Ga3Al2As3P2 (space group Cm), +1.5% shear strain between [001] and [010] by MACE-MPA-0 (machine-learned potential) → lowest optical phonon at the zone centre (negative if imaginary) 71.02 cm⁻¹